Calculated properties

With DFT-HSE06, we obtain for a (110)-oriented ScPd₅Zn₄ surface (P4/mmm) (9.0 Å thick film) a calculated bandgap energy of 0.00 eV.
With DFT-HSE06, we obtain for a (110) film of RhPdZnGa (about 8 Å thick) a calculated bandgap energy of 0.00 eV.
Calculations on In₂NSb (Pmc2₁) with DFT-HSE06 yield a calculated bandgap energy of 0.00 eV.
Calculations on a (100)-oriented Pb₅Se₄Te surface (Immm) (8.7 Å thick film) with DFT-HSE06 yield a calculated bandgap energy of 1.34 eV.
With HSE12s, we obtain for Zr₂InAl (I4̄m2) a calculated bandgap energy of 0.00 eV.
With HISS, we obtain for a (101̄0)-oriented slab of CaAg₂In (slab thickness of about 8 Å, indexed in the ordered cell, Ag atoms nearest the surface replaced with Zn) a calculated bandgap energy of 0.00 eV.
Calculations on a (112̄0)-oriented Co₄NiCu surface (P3m1) (3.7 Å thick film) with SOGGA yield a calculated bandgap energy of 0.00 eV.
Calculations on a (110)-oriented Mg₈Pt₂Ni surface (C2/m) (4.3 Å thick film) with SOGGA yield a calculated bandgap energy of 0.00 eV.
With DFT-HSE06, we obtain for a (10-10) film of Au5Al (about 13 Å thick ({11-20} on the underlying hexagonal axes), with Cu for the outermost Au) a calculated bandgap energy of 0.00 eV.
Calculations on CsK₂I₃ (I4/mmm) with MS-PBEl yield a calculated bandgap energy of 4.71 eV.
Calculations on VW₃Cr₄ (P4/mmm) with HSEsol yield a calculated bandgap energy of 0.00 eV.
Calculations on BaGd₂PdO₅ (P4/mbm) with DFT-HSE06 yield a calculated bandgap energy of 4.06 eV.